bare W(110), MoCl5 adsorbed on a full inhibitor layer of 1,2-ethanedithiol (bound by ethanedithiol → C2H5S2* + ½ H2; 3.4 per nm²), less one molecule per cell,, 1.48 nm² cell / r²SCAN+rVV10 (remark: the inhibitors move aside, over an unknown barrier) / minimum Cl(molecule)–W(surface) distance 2.50 Å / minimum Mo(molecule)–W(surface) distance 2.53 Å / Mo height of the precursor above the pristine layer's top heavy atom -1.2 Å / total Bader charge of the adsorbed molecule -1.97 e